Simulation summary

r²SCAN+D3(BJ) gives Au2N2C2SO in Pm, #6 a volume per atom of 17 Å³ per atom.

r2SCAN gives TaLa3S7 in Cmcm, #63 (+3% biaxial strain in the (001) plane) a volume per atom of 25 Å³ per atom.